With HSE06 on r²SCAN geometries, we obtain for an O atom (bonded to 1 In and 2 Zn; 3.26 Å from the defect) at an O vacancy holding one H (charge +1; as H on metal; the missing O was bonded to 1 In, 1 Ga and 1 Zn; nearest metals Zn at 1.8 Å, Ga at 2.2 Å, In at 2.2 Å, Ga at 3.2 Å and Zn at 3.7 Å) in amorphous InGaZnO4 of low density (4.75 g/cm³) (remark: such values missed their lab check; a learned potential made the glass) a quadrupole coupling C_Q of ¹⁷O of 5.91 MHz.

With PBEsol + a wind-force scattering model, we obtain for the hop of a host Lu atom into an adjacent Lu vacancy in LuSi [Cmcm, orthorhombic] (migration path of 3.75 Å, initial-to-final site vector (0, 0, -1) in crystal coordinates) (remark: the same calculation in r2SCAN missed its lab check; its sign is often wrong in transition metals) an electron-wind coefficient K, the wind's effective charge times the resistivity (negative if pushed along the electron flow) (current along the jump) of -215 μΩ cm.

Calculations on an O atom (bonded to 3 In and 1 Ga; 3.96 Å from the defect) at an O vacancy holding one H (charge -1; as H on metal; the missing O was bonded to 1 In and 3 Ga; nearest metals In at 2.0 Å, Ga at 2.1 Å, Ga at 2.2 Å, Ga at 2.4 Å and Ga at 3.2 Å) in indium gallium oxide (amorphous, 1 In per 2 Ga) with LAK on r²SCAN geometries (remark: such values missed their lab check; a learned potential made the glass; metals trap two of the electrons, and in HSE06 such forms are almost never as stable as charge +1) yield a quadrupole coupling C_Q of ¹⁷O of 1.34 MHz.

With PBEsol on HSE06 geometries, we obtain for Ga on As's site in zinc-blende GaAs [F-43m] (charge -1, spin 1/2, about C3v symmetry, nucleus: As with 4 Ga at 2.45 Å, 7.96 Å from the atom with the most spin, mean of 3 alike) a net spin on the atom (in its Voronoi cell) of 0.010 electrons.

With rev-vdW-DF2 on r²SCAN+rVV10 geometries, we obtain for one triplet O2 molecule in hydrogen-free silicon oxycarbide glass with 9 atomic percent carbon (simulated as Si$_{42}$C$_{10}$O$_{64}$) (lowest-energy interstitial site of one cell, centre 3.04 Å from the nearest pristine host atom, shortest nonbonded contact O···O 3.07 Å) (remark: not checked against measurements; the glass is a bond-switching model; the search can miss sites where the gas takes an electron or reacts) a solution energy (from the free gas, negative if bound) of -0.29 eV.

With r²SCAN+rVV10, we obtain for an In atom (bonded to 3 Cl, and to Ni of the surface) of intact adsorbed InCl3 on bare NiAl(110) (coverage 1.08 per nm²) a shortest bond length In-Cl of 2.32 Å, a longest bond length In-Cl of 2.64 Å, a bond length In-Ni (to the surface) of 2.45 Å and a height above the adsorbate-free surface's top heavy atom of 2.2 Å.

With PBE0-D3(BJ)//ωB97X-D3(BJ), we obtain for the gas-phase dissociative electron attachment e⁻ + ReO3Br → ReO3 + Br⁻ (remark: not checked against measurements) a thermochemical threshold energy at 0 K of 0.39 eV.

With transition-state theory on ωB97M(2)//PBE0-D3(BJ), we obtain for the gas-phase reaction AlHMe2 + HF → AlHMeF + CH4 (remark: not checked against measurements; the reactants first form a complex; the barrier from the reactants' complex may be much higher) a log10 of the rate per molecule in s⁻¹ under 100 Pa of the co-reactant (200 °C) of 5.1, a log10 of the rate per molecule in s⁻¹ under 100 Pa of the co-reactant (300 °C) of 4.7 and a log10 of the rate per molecule in s⁻¹ under 100 Pa of the co-reactant (400 °C) of 4.5.

Calculations on a Hf atom (in C6H18HfN3; bonded to 3 N, and to 2 O of the surface) of the adsorbed product of the step O-H* + HfCp(NMe2)3 → O-Hf(NMe2)3* + CpH on hydroxylated monoclinic HfO2(-111), with 2.3 terminal OH and 2.3 bridging OH per nm² (coverage 0.76 per nm²) with PBEsol ΔSCF on r²SCAN+rVV10 geometries (remark: its lab check passed, but had no case like this; its calibration, in a metal, may not carry over; the product may have lower forms; less sure for a transition metal in a compound) yield a core-level Hf 4f7/2 binding energy (from the vacuum level of the adsorbate-free surface, calibrated to one measured line) of 20.30 eV.

With r²SCAN on r²SCAN+rVV10 geometries, we obtain for a surface Si atom (bonded to 3 Co, and to N of the adsorbate; 0.2 Å above the adsorbate-free surface's top heavy atom) beside intact adsorbed SiH2(NHtBu)2 on bare CoSi2(111), ending in a Si-Co-Si trilayer (coverage 0.91 per nm²) (remark: at best metastable, as a reacted form is lower) a Bader charge of Si (ground state) of 0.76 e and a Bader charge of Si (with the core hole, counting its charge) of -0.04 e.

With transition-state theory on PBEsol with r²SCAN+rVV10's prefactor, we obtain for a single platinum adatom at a close-packed step of Mo(110) (remark: the same calculation in r2SCAN+rVV10 missed its lab check on barriers; the prefactor is assumed, and may be tenfold off) a rate per path of descending the step by exchange (25 °C) of 0.0048 s⁻¹, a rate per path of descending the step by exchange (100 °C) of 3.7 s⁻¹, a rate per path of descending the step by exchange (250 °C) of 7000 s⁻¹ and a rate per path of descending the step by exchange (400 °C) of 460000 s⁻¹.

With rev-vdW-DF2//r²SCAN+rVV10, we obtain for the reaction Ru(tmm)(CO)3 → Ru(tmm)(CO)2* + CO (Ru(tmm)(CO)3 = tricarbonyl(trimethylenemethane)ruthenium) at a full inhibitor layer of butylphosphonic acid (bound by BuPO3H2 + OH* → PC4H10O3* + H2O; 1.4 per nm²) on native oxide of tungsten, modeled as amorphous WO$_{3}$ with 4.1 OH per nm² (simulation cell cross-section 1.46 nm²) (remark: not checked against measurements; one patch of a glass that a learned potential made) a reaction energy (from the separated reactants to the adsorbed products) of 0.82 eV and a reaction energy (from the separated reactants to the separated products) of 0.98 eV.